DFT results

r2SCAN predicts that chlorine at the Σ5 (310)[001] symmetric tilt grain boundary in bcc tungsten (W substitutional site, 1.5 Å off the boundary plane, 1 solute/0.79 nm²) (remark: this method missed its lab check) has a solute segregation energy, referenced to a substitutional site in bulk W (negative values favour segregation) of -1.64 eV.